Mg₄Nb₂O₉ (magnesium niobium oxide) (P6₃/m, hexagonal) was studied in DFT-PBEsol (remark: doubtful), where its harmonic average of the effective mass of holes over crystal directions equals 1.951 m0.
Within PET-MAD-S 1.6 (machine-learned potential), Ga4PBiSb2 (R3m) is found to have an incompressibility of 51 GPa.
Within DFT (LDA), ZrTi3N4O2 (Amm2) is found to have a formation energy per atom of -2.33 eV/atom.
Within DFT-PBEsol, Ag₂HgSnS₃Se (Cm, monoclinic) (+2% axial strain along [010] at fixed cross-section) (remark: without LO-TO splitting) is found to have a highest optical phonon frequency at Γ of 312 cm-1.
Within DFT-PBEsol, Na2LiSb (P63/mmc) (remark: doubtful) is found to have an average high-frequency dielectric constant of 8.462, an average lattice thermal conductivity at room temperature of 2.271 W/m·K, a lattice contribution to the thermal conductivity normal to the c axis at room temperature of 2.424 W/m·K, a κ_L along the c axis at room temperature of 1.965 W/m·K, an average κ_L at room temperature (isotopically pure) of 2.284 W/m·K and a n_avg (long-wavelength limit, mean over directions) of 2.909.
Within r2SCAN+D3(BJ)-ATM, Ba₂LaTaSe₆ (barium lanthanum tantalum selenide) (R-3, rhombohedral) (remark: without LO-TO splitting) is found to have a highest optical phonon frequency at Γ of 254 cm-1.
Within HSE12, HfZr3Ti2N6 (P-3m1) is found to have a mean atomic volume of 10.9 Å³/atom.
Within HSE12s+SOC, SnSi₃CGe₃ (R3m, rhombohedral) is found to have a density of states within about 0.2 eV of the Fermi energy of 0.015 states/eV per atom.
Within DFT-PBEsol, MgMo2Au3 (P4/mmm) is found to have a density of states within about 0.2 eV of the Fermi energy of 0.629 states/eV per atom, a modulus of rigidity (Hill average) of 63.80 GPa, a Hill-averaged Young's modulus of 171.3 GPa, an elastic modulus C11 of 260.3 GPa, an elastic modulus C12 of 123.4 GPa and an elastic modulus C13 of 155.9 GPa.
Within DFT-HSE06, HfAuIn intermetallic (F-43m, cubic) is found to have a calculated E_g of 0.58 eV.
Within DFT (LDA), Hf4Ge4Se3S (I4mm) is found to have a formation energy per atom of -1.10 eV/atom.
Within DFT-r2SCAN, Na₃WO₃F₃ (R3, rhombohedral) (under uniaxial strain of -1.2% in the [0001] direction) is found to have a total energy per atom referenced to zero strain of 0.336 meV atom⁻¹ and a stress along the uniaxial loading direction (positive for tension) of -0.677 GPa.
Within DFT-PBEsol, Rb₅AuO₂Te (P4/mmm, tetragonal) is found to have a mean atomic volume of 33.1 Å³/atom.
FeCo₂Ga₄ intermetallic (I4/mmm, tetragonal) was studied in DFT-r2SCAN (remark: doubtful), where its mean atomic volume equals 13.3 Å³/atom.
MoPt intermetallic (P2₁/m, monoclinic) was studied in DFT (LDA), where its density of states within about 0.2 eV of the Fermi energy equals 0.868 states/eV per atom.
Within DFT (LDA), InGaPAs (R3m, rhombohedral) (remark: without LO-TO splitting) is found to have a highest optical phonon frequency at Γ of 360 cm-1.
Within PET-MAD-S 1.6+D3(BJ) (machine-learned potential), Sc₂WN₄ (scandium tungsten nitride) (Fddd, orthorhombic) is found to have a lowest zone-centre optic mode frequency (negative when imaginary) of 95.18 cm-1.
Within DFT-r2SCAN, PtPd₂Ga intermetallic (Fmmm, orthorhombic) is found to have a mean atomic volume of 14.8 Å³/atom.
Hf₃S₄Se₂ (Cm, monoclinic) was studied in PBE0, where its calculated E_g equals 2.22 eV.
Within SG4, CsHSe (P21/m) (remark: without LO-TO splitting) is found to have a highest optical phonon frequency at Γ of 2311 cm-1.
Y₂Zn₆Mg intermetallic (P-3m1, trigonal) was studied in PET-MAD-S 1.6 (machine-learned potential), where its lowest zone-centre optic mode frequency (negative when imaginary) equals 76.79 cm-1.
LuSc₂N (lutetium scandium nitride) (R-3m, rhombohedral) was studied in rev-vdW-DF2, where its formation energy per atom equals -0.99 eV/atom.
Ca₂BiTaO₆ (calcium bismuth tantalum oxide) (R-3, rhombohedral) was studied in r2SCAN+D3(BJ)-ATM, where its mean atomic volume equals 14.0 Å³/atom.
PbBe₃TeSSe₂ (Cm, monoclinic) was studied in PBEsol+D3(BJ), where its mean atomic volume equals 20.4 Å³/atom.